First-principles data

optB86b-vdW on r2SCAN geometries gives Ti migration by the vacancy mechanism in WSi2 (I4/mmm) (on W's site, paired with a vacancy of W) (remark: the same calculation in r2SCAN missed its lab check; may not be converged with the cell's size; an upper bound) an activation energy for diffusion with a frozen-in vacancy concentration of 6.40 eV.
PBE0-D3(BJ) predicts that gaseous HfCl4(OMe2) has a μ of 5.66 D, a highest occupied molecular orbital (HOMO) energy of -8.78 eV, a calculated HOMO/LUMO gap, ΔE<sub>H</sub>-L of 7.03 eV, a zero-point vibrational energy of 229.3 kJ mol⁻¹, a standard absolute molar entropy, 298 K of 484 J/(mol K) and a harmonic frequency of the mode with the highest IR intensity of 371 cm-1.
B2GP-PLYP-D3(BJ)//ωB97X-D3(BJ) predicts that the gas-phase ion-pair formation e⁻ + AlMe2(NSi2H6) → AlMe2⁺ + NSi2H6⁻ + e⁻ (remark: not checked against measurements) has a thermochemical threshold at 0 K of 8.19 eV.
PBEsol predicts that Sn migration by the interstitial mechanism in wurtzite GaN (P63mc) (path: the lowest for long-range travel within one plane, charge +2) (remark: a rival form or path lies close; not checked against measurements) has a lowest eigenvalue of the saddle-point elastic dipole tensor relative to the orientation-averaged ground state (positive for lattice expansion) of -9.7 eV, a ΔP<sub>2</sub> (ΔP<sub>1</sub> ≤ ΔP<sub>2</sub> ≤ ΔP<sub>3</sub>), principal values of the saddle-point elastic dipole minus the orientation-averaged ground-state dipole, positive = expansive of -1.4 eV and a maximum eigenvalue of the elastic dipole difference P<sub>saddle</sub> − ⟨P<sub>gs</sub>⟩, with ⟨ ⟩ the average over orientations (positive = expansive) of 8.7 eV.
r2SCAN+rVV10 gives the band of the rock of CH3 bonded to C (mixed with the C-C stretch of CH3 bonded to C; rock of CH3 bonded to N; the 4th highest in wavenumber of 4 such; 2 modes per cell) at the reacting site after the step Si-H* + Hf(NEtMe)4 → Si-Hf(NEtMe)3* + HNEtMe on Si(100)-(2×1), with one H on each dimer atom (1.2 nm² cell) (remark: not checked against measurements; this method's intensities are noisy on Si and Ge, and weak ones by twofold or more; the product may have lower forms) an out-of-plane IR intensity per cell of 4.6 km/mol.
RPBE//r2SCAN+rVV10 predicts that the reaction HfCp2Cl2 → Hf(C5H5)Cl2* + C5H5* (with further changes of bonds; HfCp2Cl2 = dichlorobis(cyclopentadienyl)hafnium) on bare TiSi<sub>2</sub>(001) in the C54 phase (1.57 nm² of surface per supercell) (remark: r2SCAN+rVV10 missed its lab check on barriers; a higher saddle may lie on the way; other bonds change too; the saddle may be that of another motion; the slab has a lower form) has an E<sub>TS</sub> relative to the separated reactants of -0.16 eV and a highest barrier measured from an on-path minimum of 0.04 eV.
r2SCAN-D4/SMD//B3LYP-D4 predicts that the Ge-Ge bond oxidation by aqueous H<sub>2</sub>SO<sub>5</sub> in wet etching of germanium (modeled as a GeH<sub>2</sub>(GeH<sub>3</sub>)-GeH<sub>3</sub> cluster) (concerted oxidation pathway, 3 extra explicit waters, 1 mol L⁻¹ pre-associated etchant) (remark: this method missed its lab check; B3LYP-D4 and ωB97M-V disagree, so the saddle may be misplaced; ωB97M-V's barriers for Ge and SiGe are far above those from measured etch rates) has a ΔG‡(25 °C, largest rise from reactants or any earlier minimum) of 85.5 kJ mol⁻¹ and a log10(k<sub>Eyring</sub>/s⁻¹) per bond at 25 °C with 1 mol/L pre-associated etchant of -2.2.
r2SCAN predicts that an O atom (bonded to 1 In and 2 Zn; 3.25 Å from the defect) at interstitial H (charge -1; as a hydroxyl; nearest metals Zn at 2.5 Å, Zn at 2.5 Å, In at 2.6 Å, Ga at 2.7 Å and Ga at 2.9 Å) in a-InGaZnO<sub>4</sub> at a low density of 5.53 g/cm³ (remark: not checked against measurements; a learned potential made the glass; metals trap two of the electrons, and in HSE06 such forms are almost never as stable as charge +1; without the cell's charged background, about 0.2 eV higher per unit of positive charge; with the core hole its sign may differ) has an O 1s binding energy shift without final-state effects, relative to the O average in the defect-free film of -0.70 eV and an initial-state O 1s core-level binding energy shift relative to the same atom in the defect-free structure of -0.76 eV.
binary-encounter-Bethe (BEB) theory on Hartree-Fock orbitals with an ωB97M-V threshold predicts that gaseous Zn(NEt2)2 (name: bis(diethylamido)zinc) (remark: not checked against measurements) has an electron-impact ionisation rate coefficient for Maxwellian electrons at kT = 2 eV of 1.3e-15 m³/s, an electron-impact ionisation rate coefficient for Maxwellian electrons at kT = 3 eV of 7.5e-15 m³/s, an electron-impact ionisation rate coefficient for Maxwellian electrons at kT = 5 eV of 4.1e-14 m³/s and an electron-impact ionisation rate coefficient for Maxwellian electrons at kT = 10 eV of 2e-13 m³/s.
rev-vdW-DF2 predicts that Co(CH<sub>3</sub>C(O)CHC(CH<sub>2</sub>)O)* → Co* + CH<sub>3</sub>C(O)CHC(CH<sub>2</sub>)O* on the Si-terminated CoSi<sub>2</sub>(111) surface (remark: the saddle has no imaginary mode on a rigid slab; the surface itself rearranges; the barrier may be too low, as DFT didn't follow the whole path) has a TS Co···O distance (bond cleavage) of 2.92 angstrom, a Bader charge on the adsorbate in the transition state (net) of -2.13 e and a ZPE(TS) − ZPE(reactant state) of 0.01 eV.
r2SCAN-D4//ωB97X-D3(BJ) predicts that the Cl-loss channel forming Sn(OH)<sub>2</sub>⁻ in DEA to gaseous SnCl(OH)<sub>2</sub> (remark: not checked against measurements) has a thermochemical threshold at 0 K of 1.42 eV.
HSE06 on r2SCAN geometries gives an O atom (bonded to 4 In at 2.16 to 2.41 Å) in amorphous In-Ga-Zn oxide (In:Ga:Zn = 10:1:1) (defect-free, quenched sample 2) (remark: such values missed their lab check; a learned potential made the glass) a ¹⁷O quadrupolar coupling constant C_Q of -1.48 MHz.
r2SCAN on r2SCAN+rVV10 geometries gives a free-standing (100) slab of monoclinic (P21/c) Hf<sub>0.5</sub>Zr<sub>0.5</sub>O<sub>2</sub> with 6 cation layers (27 Å² in-plane cell with alternate Hf and Zr layers, 1 O replaced by 1 × 2 F at each of the two surfaces) (remark: not checked against measurements) a surface energy (mean of both faces, relative to the crystal and free HF and H2O at 0 K) of 0.4 J m-2, an energy measured from bulk monoclinic (P21/c) and reservoirs of free HF and H<sub>2</sub>O at 0 K of 105.1 meV per cation, an energy of the exchange reaction between the bare film and HF, evolving H<sub>2</sub>O, per O replaced by 2 F (negative if exothermic) of -2.514 eV and an absolute electrostatic potential energy difference between the vacuum regions on either side of the slab of 0.11 eV.
RPBE//r2SCAN+rVV10 gives the reaction O-SiH2(NHtBu)* + NH3 → O-SiH2(NH2)* + tBuNH2 (co-reactant's ligand exchange; following O-H* + SiH2(NHtBu)2 → O-SiH2(NHtBu)* + tBuNH2; the grafted Si is bonded to one O of the surface) on α-cristobalite SiO2(101) with 4.9 single silanols per nm² (1.63 nm² cell) (remark: not checked against measurements; the by-product is still bonded) a reaction energy from separated reactants to adsorbed products, before desorption of 0.59 eV and an E<sub>des</sub> of the gaseous product of -0.59 eV.
CCSD(T)//ωB97X-D3(BJ) predicts that the abstraction ScBr<sub>3</sub>(g) + SiH<sub>3</sub>(g) → ScBr<sub>2</sub>(g) + SiH<sub>3</sub>Br(g) (remark: the same calculation in ωB97M-V missed its lab check on transition metals' reaction enthalpies) has a ΔH<sub>r</sub>(T = 298 K) of 60.6 kJ mol⁻¹.
B2GP-PLYP-D3(BJ)//ωB97X-D3(BJ) predicts that gaseous GaMe2(NMe2) (name: (dimethylamido)dimethylgallium) has a vertical ionization energy of 7.91 eV.
r2SCAN + SOC + Boltzmann transport with a constant mean free path predicts that cubic Pt<sub>3</sub>Bi<sub>2</sub>Se<sub>2</sub> (I2<sub>1</sub>3, cubic) (relaxed using the r2SCAN functional) (remark: not checked against measurements) has an orbital MR (B ⊥ I, Bλ = 100 T nm, three-axis average) of 1.4 %, an orbital MR (B ⊥ I, Bλ = 1000 T nm, three-axis average) of 54 %, a longitudinal Lorentz-force magnetoresistance Δρ/ρ<sub>0</sub> (three-axis mean, B × mean free path = 100 T nm) of 0.87 % and a longitudinal Lorentz-force magnetoresistance Δρ/ρ<sub>0</sub> (three-axis mean, B × mean free path = 1000 T nm) of 18 %.
DLPNO-CCSD(T)/CBS//B3LYP-D4 plus ωB97M-V/SMD solvation gives the reaction HF + [Si(O)(OH)<sub>2</sub>(OSiH<sub>3</sub>)]⁻ = SiH<sub>3</sub>(OH) + [Si(O)F(OH)<sub>2</sub>]⁻ (aqueous, as written) (non-ionized species at 1 mol·L⁻¹ in pure water, solvent not modeled explicitly) (remark: checked against only a few measurements; the continuum hydrates HF too weakly; continuum solvation is poor at so high a charge) a free energy of reaction ΔG<sub>r</sub> (T = 25 °C) of -41.4 kJ mol⁻¹.
unimolecular rate theory on ωB97M(2)//PBE0-D3(BJ) gives gaseous BF3 (10 Pa diluted in 100 Pa N<sub>2</sub>) (remark: the same calculation in ωB97M-V missed its lab check on main-group rates) a log k upper limit (base 10, k in s⁻¹) for total one-step unimolecular decomposition at 100 °C of -84.4, a log k upper limit (base 10, k in s⁻¹) for total one-step unimolecular decomposition at 200 °C of -63.8, a log k upper limit (base 10, k in s⁻¹) for total one-step unimolecular decomposition at 300 °C of -50.4 and a log k upper limit (base 10, k in s⁻¹) for total one-step unimolecular decomposition at 400 °C of -41.0.
r2SCAN+rVV10 gives polar o-phase ZrO<sub>2</sub> (Pca2_1) doped with Y on 6.25% of cation sites, with 1.56% of the O sites vacant for charge compensation and a further 1.56% vacant uncompensated (unstressed, one Zr<sub>30</sub>Y<sub>2</sub>O<sub>62</sub> SQS, uniform polarization inversion, polar → tetragonal → reversed polar) a V<sub>TS</sub> per cation of 34.21 Å^3 and a calculated energy band gap (at the transition state) of 1.4 eV.
RPBE//rev-vdW-DF2 predicts that *SiH<sub>3</sub>N(C(CH<sub>3</sub>)(NCH<sub>3</sub>))(CH<sub>3</sub>) → *Me-amd + *SiH<sub>3</sub> over Ru(10-15) (Me-amd: N,N'-dimethylacetamidinate) (remark: not checked against measurements) has a reaction energy with each species adsorbed separately of -0.63 eV.
LAK on r2SCAN geometries gives a Ga atom (bonded to 4 O; 2.49 Å from the defect) at interstitial H (charge -1; as a hydroxyl; nearest metals Ga at 2.5 Å, Zn at 2.7 Å, In at 2.8 Å, Ga at 3.4 Å and Zn at 3.6 Å) in amorphous mixed oxide of indium, gallium and zinc in the atomic proportions 1:1:4 (remark: such values missed their lab check; a learned potential made the glass; metals trap two of the electrons, and in HSE06 such forms are almost never as stable as charge +1; includes a lasting rearrangement of the glass) a ⁷¹Ga quadrupolar coupling constant C_Q of 25.5 MHz.
RPBE ΔSCF on r2SCAN+rVV10 geometries predicts that an F atom (bonded to Mo, and to Ti of the surface; one of 4 alike) of intact adsorbed MoF6 on bare TiN(100) surface (coverage 0.86 × 10¹⁴ cm⁻²) (remark: its lab check passed, but had no case like this) has a F 1s core-level binding energy relative to E<sub>F</sub> (calibrated against one experimental peak) of 684.37 eV.
ωB97M-V//r2SCAN+rVV10 gives the reaction CH3(g) + H* → CH4(g) (abstraction by a radical) at a surface C atom on H-covered diamond(001)-2×1 (slab model with a 1.01 nm² lateral cell) (remark: not checked against measurements) an adsorption energy prior to reaction, negative for binding of -0.13 eV, a ΔE<sub>rxn</sub> from the separated reactants to the separated products of -0.04 eV, a reaction energy from separated reactants to adsorbed products, before desorption of -0.20 eV and an E<sub>des</sub> of the gaseous product of 0.16 eV.
r2SCAN+rVV10 gives N<sub>2</sub> on the (0001) face of β-Si<sub>3</sub>N<sub>4</sub> with surface densities of 6.0 nm⁻² F and 6.0 nm⁻² NH (undissociated, 0.67 molecules/nm²) (remark: not checked against measurements) an E<sub>slab</sub>+ads − E<sub>slab</sub> − E<sub>ads</sub>,free of -0.16 eV.
r2SCAN+rVV10//rev-vdW-DF2 predicts that the dissociation of adsorbed CH<sub>2</sub>NH<sub>2</sub> into adsorbed CH<sub>2</sub>NH and H on Mo(321) (remark: not checked against measurements) has a reaction energy with each species adsorbed separately of -0.87 eV.
r2SCAN+rVV10 gives Hf<sub>0.5</sub>Zr<sub>0.5</sub>O<sub>2</sub> in the monoclinic P21/c phase (polar-phase (011) in-plane lattice, ε<sub>∥</sub> = -1%, this phase in its lowest-energy epitaxial orientation, single quasirandom Hf<sub>16</sub>Zr<sub>16</sub>O<sub>64</sub> supercell) (remark: not checked against measurements) a shortest edge length of the pseudo-cubic unit cell of 5.116 angstrom, a length of the middle pseudocubic axis of 5.198 angstrom and a long-axis lattice parameter of the pseudocubic cell of 5.391 angstrom.
B2GP-PLYP-D3(BJ)//ωB97X-D3(BJ) gives gaseous AlFBr2 (name: dibromofluoroaluminium) a vertical ionization energy of 11.12 eV and a first adiabatic ionization energy of 10.73 eV.
r2SCAN gives Al-site Mn at the [1-10] symmetric tilt Σ3 (111) grain boundary in CsCl-type IrAl (solute on the roomiest Al site, 0.62 nm² of boundary per solute atom) (remark: not checked against measurements) an energy of the segregated solute minus that of the solute on a substitutional site in bulk IrAl of -0.07 eV.
HSE06 on r2SCAN+rVV10 geometries gives (Gd, Nb):HfO<sub>2</sub>, antipolar orthorhombic Pbca, Gd/(all cations) = 12.5%, Nb/(all cations) = 12.5% (σ = 0, single SQS configuration, Hf<sub>24</sub>Gd<sub>4</sub>Nb<sub>4</sub>O<sub>64</sub>) (remark: not checked against measurements) an energy above the polar orthorhombic phase (Pca2_1) of -5.4 meV per formula unit.
LAK on r2SCAN geometries gives an O atom (bonded to 2 Ga and 1 Zn; 2.56 Å from the defect) at an O vacancy holding one H (charge -1; as H on metal; the missing O was bonded to 1 In and 2 Ga; nearest metals Ga at 1.4 Å, In at 1.9 Å, Ga at 2.1 Å, In at 3.4 Å and Ga at 3.5 Å) in amorphous In-Ga-Zn oxide (In:Ga:Zn = 1:4:1) (remark: such values missed their lab check; a learned potential made the glass; metals trap two of the electrons, and in HSE06 such forms are almost never as stable as charge +1; the sign means little, as η is near 1) a ¹⁷O quadrupolar coupling constant C_Q of -3.79 MHz.
r2SCAN+rVV10 predicts that wurtzite AlN with La on 16.7% of the cation sites ((0001) film at 0% biaxial strain, one quasi-random Al40La8N48 cell) (remark: not checked against measurements) has an ε<sub>11</sub>^S (static, ⊥ c) of 11.21 and an ε<sub>zz</sub> (static, z ∥ c) at constant strain of 13.10.